ScCo₂Sn in P4/mmm; HSE06; density of states within about 0.4 eV of the Fermi energy 0.285 states/eV per atom; spin polarisation of the electronic states near the Fermi level 3.90 %; GH 68.47 GPa; Hill Young's modulus EH 152.2 GPa; second-order elastic constant C11 205.3 GPa; second-order elastic constant C12 34.80 GPa
Lu₂C₃N₆ in R32; HSE06; computed largest gap near EF 4.948 eV; computed electronic gap between occupied and empty levels 4.948 eV
MgZn₃SSe₃ in P3m1; PBEsol; computed smallest direct gap 1.543 eV
NpIr₂Si₂ in P4/nmm; LDA (remark: not the ground state); density of states within about 0.4 eV of the Fermi energy 1.730 states/eV per atom; spin polarisation of the electronic states near the Fermi level 68.81 %; max. atomic spin moment ms 3.285 Bohr magnetons